{"compound": "La4GaSbO", "space_group": "Cmcm", "method": "r²SCAN+rVV10", "net magnetic moment [μB per atom]": 0.2}
{"compound": "Na4NiF6", "space_group": "R-3c", "method": "r²SCAN+U", "mean Bader charge (Na) [e]": 0.90, "mean Bader charge (Ni) [e]": 1.43, "mean Bader charge (F) [e]": -0.84}
{"compound": "HfTiSbAs", "space_group": "P-6m2, No. 187", "method": "r²SCAN", "colour CIELAB (L*)": 74, "colour CIELAB (a*)": -1, "colour CIELAB (b*)": 1, "colour CIELAB (C*)": 1}
{"compound": "Ag5In2F12", "space_group": "C2/m, No. 12", "method": "r²SCAN", "mean field temperature [K]": 170, "Curie Weiss temperature [K]": -161, "magnon bandwidth [meV]": 91, "fastest magnon speed [km/s]": 87}
{"compound": "SrSc3(BO3)4", "space_group": "R32, No. 155", "method": "r²SCAN", "states at the Fermi level [per eV per atom]": 0.33}
{"compound": "YAu3F12", "space_group": "R-3c", "method": "r²SCAN", "electron mass (in the ab plane) [m_e]": 4.1, "electron mass (along c) [m_e]": 4.5}
{"compound": "NaBa5Pd2", "space_group": "Immm, No. 71", "method": "r²SCAN", "mean Bader basin volume (Na) [Å³]": 46.7, "mean Bader basin volume (Ba) [Å³]": 43.8, "mean Bader basin volume (Pd) [Å³]": 46.4}
{"compound": "La3Ag3Al", "space_group": "C2/m, No. 12", "method": "r²SCAN", "mean Bader basin volume (La) [Å³]": 26.8, "mean Bader basin volume (Ag) [Å³]": 30.1, "mean Bader basin volume (Al) [Å³]": 18.5}